Calculated properties

interstitial H in amorphous InGaZnO4, 168-atom sample no. 5; HISS + transition-state theory with r²SCAN prefactors (remark: a learned potential made the glass; the activation energy is too high, to judge by measurements); log10 of the defect's diffusivity in cm²/s (at 100 °C, Fermi level at the conduction band minimum, with trapping at charge -1): -20.9; log10 of the defect's diffusivity in cm²/s (at 200 °C, Fermi level at the conduction band minimum, with trapping at charge -1): -17.1